The (11-26) surface of NbBe3 [R-3m] was studied in r2SCAN+rVV10, where its work function equals 4.39 eV.